Calculated properties

Ir (iridium) (Fm-3m, no. 225), one bromine atom captured by a single vacancy, nearest neighbors of Br: 12 Ir / r²SCAN+rVV10 on rescaled r²SCAN geometries (remark: not checked against measurements; the small cell strains the interstitial, raising its energy) / vacancy trapping energy of interstitial bromine neglecting zero-point energy (positive when trapping is favorable): 8.13 eV / Eb(Br–vacancy) for interstitial Br (positive = bound, incl. r²SCAN ZPE): 8.19 eV
Ru (P63/mmc), Br trapped at a vacancy, Br next to 12 Ru / DFT-r2SCAN (remark: not checked against measurements; the small cell strains the interstitial, raising its energy) / vacancy trapping energy of interstitial bromine neglecting zero-point energy (positive when trapping is favorable): 8.22 eV / binding energy Eb between the vacancy and the Br interstitial (zero-point vibrations included, positive if binding is favourable): 8.26 eV
Mo (molybdenum) (Im-3m, no. 229), one bromine atom captured by a single vacancy, nearest neighbors of Br: 14 Mo / DFT-r2SCAN (remark: not checked against measurements; the small cell strains the interstitial, raising its energy) / vacancy trapping energy of interstitial bromine neglecting zero-point energy (positive when trapping is favorable): 8.23 eV / binding energy Eb between the vacancy and the Br interstitial (zero-point vibrations included, positive if binding is favourable): 8.26 eV